Calculated properties

## CeReRuB6 [Imm2], (121) face
r2SCAN results
surface energy σ: 1.88 J/m2

## Hf4TiC5 [I4/m]
r2SCAN results
magnetic moment per atom: 0.00 μ_B/atom

## Hf3Ta2Al2Si [Cmcm]
r2SCAN results
density: 11.12 g/cc
energy relative to competing phases: -4 meV/atom
energy of cohesion: 6.39 eV atom⁻¹
total density of states (TDOS) at EF: 0.34 per eV per atom

## Sc3Co3Sn2Ge [P-62m]
r2SCAN results
volume per atom: 17.5 Å^3/atom

## ScSnSbS5 [P21/m]
r2SCAN+rVV10 results
E_form: -0.91 eV atom⁻¹

## MnGa2Al [P-1]
r2SCAN results
calculated E_gap: 0.00 eV

## K3ZrSeBrF4 [I4mm]
SCAN results
density: 3.02 g/cc

## YCF7 [P21]
r2SCAN+rVV10 results
E_form: -3.10 eV atom⁻¹

## SiB2CS2 [P3m1]
derived from diffusion Monte Carlo on cohesion (with LDA's fixed nodes) and from the RPA on formation and cohesion (on r2SCAN's orbitals) results
amount by which the random phase approximation underestimates the cohesive energy: 0.34 eV atom⁻¹

## InTi3N3 [P63/mmc]
r2SCAN results
density: 6.29 g/cc
energy relative to competing phases: 296 meV/atom
energy of cohesion: 5.77 eV atom⁻¹
total density of states (TDOS) at EF: 0.44 per eV per atom

## RhTaMoO7 [P-1]
r2SCAN+rVV10 results
volume per atom: 11.2 Å^3/atom

## BaSr2MoSe6 [I4/mcm]
r2SCAN results
volume per atom: 29.5 Å^3/atom

## C3HBN [P-3m1]
derived from diffusion Monte Carlo on cohesion (with LDA's fixed nodes) and from the RPA on formation and cohesion (on r2SCAN's orbitals) results
amount by which the random phase approximation underestimates the cohesive energy: 0.43 eV atom⁻¹

## GaTiSbO6 [P42nm]
r2SCAN+rVV10 results
density: 5.85 g/cc
energy relative to competing phases: 10 meV/atom
energy of cohesion: 5.46 eV atom⁻¹

## CrNi2Ga2 [Pm]
r2SCAN results
volume per atom: 13.6 Å^3/atom

## TiMoPt2 [Pmmm]
r2SCAN results
calculated E_gap: 0.00 eV